Computed values

| formula | case | theory | remark | result |
|---|---|---|---|---|
| m-ZrO2 (011) slab in vacuum (P21/c, 8 cation layers) | uncapped, biaxial strain: -3% | LDA on r²SCAN+rVV10 geometries | not checked against measurements | surface energy γ (mean of both faces, relative to the equally strained crystal) 1.73 J m-2; excess energy over the strain-free bulk monoclinic polymorph (P21/c) 507.5 meV per cation; energy of the corresponding bulk at the same strain with respect to unstrained monoclinic (P21/c) bulk 24.6 meV per cation; abs(E_vac(top face) − E_vac(bottom face)) 0.00 eV |
| freestanding (100)-oriented HfO2 thin film 6 cation layers thick, cut from the ferroelectric orthorhombic Pca2_1 phase | polar axis along c, 2 O per surface replaced by 2 F each, per 25 Å² cell | one-shot HSE06 on r²SCAN+rVV10 orbitals and geometries | not checked against measurements | surface energy γ (mean of both faces, relative to the crystal and free HF and H2O at 0 K) -1.07 J m-2; E_rel w.r.t. bulk monoclinic P21/c, HF(g) and H2O(g) at 0 K -210.7 meV per cation; bulk energy of the parent phase with respect to monoclinic P21/c bulk 71.9 meV per cation; ΔE_rxn per O exchanged for 2 F (clean-slab reference, HF consumed, H2O formed, negative if favored) -2.055 eV; change in ionization potential relative to the bare film (from the bulk VBM, averaged over both surfaces) 1.42 eV |
| vacuum-separated Hf0.5Zr0.5O2 (001) slab containing 2 cation planes and constructed from the tetragonal structure (space group P42/nmc) | indexed on a 3.6 × 3.6 × 5.2 Å cell, Hf and Zr in alternate planes, in-plane lattice relaxed, with areas as cut, bare, held to its symmetry | r²SCAN+rVV10 | not checked against measurements; keeps its phase only while its symmetry is held | surface energy γ (mean of both faces) 0.99 J m-2; relative energy with the bulk monoclinic (P21/c) phase set to zero 888.0 meV per cation; abs(E_vac(top face) − E_vac(bottom face)) 0.00 eV |